Q: What does harmonic transition-state theory on optB88-vdW//rev-vdW-DF2 give for SiH2F(ads) → SiHF(ads) + H(ads) on Si-terminated PtSi(011) (axes b < a < c) (remark: the same calculation in rev-vdW-DF2 missed its lab check on barriers)?
A: The log10 of the forward rate constant in s⁻¹ (200 °C) is 7.0, the log10 of the forward rate constant in s⁻¹ (300 °C) is 7.8, the log10 of the forward rate constant in s⁻¹ (400 °C) is 8.4 and the log10 of the backward rate constant in s⁻¹ (300 °C, per site at unit coverages) is 5.8.

Task: estimate the r2SCAN+rVV10//rev-vdW-DF2 result for the reaction NiO(EtCp)* → NiO* + (EtCp)* on Ni(111) (remark: the same calculation in rev-vdW-DF2 missed its lab check; the saddle has no imaginary mode on a rigid slab; close to its periodic image, so may depend on the cell's size; DFT didn't follow the whole path).
Answer: activation barrier from the adsorbed reactant 0.77 eV

Task: estimate the rev-vdW-DF2 result for Ga(tBu)3 adsorbed on bare Cu(111) (intact molecule, surface coverage 0.67 nm^-2) (remark: the same calculation in r2SCAN+rVV10 missed its lab check).
Answer: adsorption energy (negative if bound) -0.84 eV

Task: estimate the HSE06 result for near-interfacial V_O defect with one F atom added, a-Al2O3 on a-InGaZnO4 (at a depth of 0.6 Å in amorphous Al2O3 from interface 1) (remark: one site in one model; a lower structure may be missing; not checked against measurements).
Answer: passivation reaction energy (negative if exothermic) exchanging atoms with F2 molecules (Fermi level at mid-gap of amorphous InGaZnO4) -2.52 eV and passivation reaction energy (negative if exothermic) from HF, releasing 1/2 H2 (Fermi level at mid-gap of amorphous InGaZnO4) 0.38 eV